DFT results

When orthorhombic GaO (gallium monoxide) (No. 44) is calculated with DFT (r2SCAN), the C11 is 214 GPa, the C12 is 24.4 GPa, the C13 is 67.1 GPa, the C22 is 113 GPa, the C23 is 44.4 GPa and the C33 is 118 GPa.
When rhombohedral CdInAsS (No. 160) is calculated with r²SCAN+rVV10 and r²SCAN, the C11 is 98.8 GPa, the C12 is 45.2 GPa, the C13 is 39.1 GPa, the C33 is 103 GPa, the C44 is 18.9 GPa and the C14 is -8.7 GPa.
We ran DFT (r2SCAN) on monoclinic SrCaLaBiO6 (No. 7) and found that its C46 is 3.5 GPa.
When C14H20Cl2N2Na2O7S2 (C2) is calculated with r²SCAN+rVV10 and r²SCAN, the C46 is 0.3 GPa.
When orthorhombic Sr2Fe2O5 (No. 46) is calculated with r²SCAN+U and HSE06, the C44 is 52.0 GPa, the C55 is 62.6 GPa and the C66 is 67.7 GPa.
We ran r²SCAN+U and PBEsol+U on monoclinic Sr3Cr2TiO9 (No. 5) and found that its C46 is 5.0 GPa.
When orthorhombic ordered Mg0.5Hg0.5Se (No. 33) is calculated with r²SCAN+rVV10 and r²SCAN, the C11 is 71.5 GPa, the C12 is 44.1 GPa, the C13 is 37.8 GPa, the C22 is 70.1 GPa, the C23 is 37.4 GPa and the C33 is 83.7 GPa.
When tetragonal Ta4Ir5Sb5 (No. 82) is calculated with DFT (r2SCAN), the C16 is -10.8 GPa.